* trigonal WMo3S4Se2Te2 (#156), P3m1 site ordering, fraction of unlike pairs = 8%: PET-OMat-S+D3(BJ) (machine-learned potential) E − E(P3m1 order, 0% unlike pairs) -0.332 meV/atom
* monoclinic Rb2SnPbAsBi (#6): DFT-PBEsol E − E(P3m1 order, 0% unlike pairs) 0.207 meV/atom